CoZnSi in P21/m was studied in PBEsol, where its mean Zn-site bond distance (CN = 10) equals 2.642 angstrom.